Q: What does MEAM (force field) give for tetragonal Co4Pd [I4/mmm] (remark: without LO-TO splitting)?
A: The maximum zone-center phonon frequency (no LO-TO splitting) is 294 cm-1.

Q: What does SevenNet-0 (machine-learned potential) give for Ti3Sn [Pm-3m] (-0.8% biaxial strain in the (001) plane)?
A: The volume per atom is 18 A^3/atom.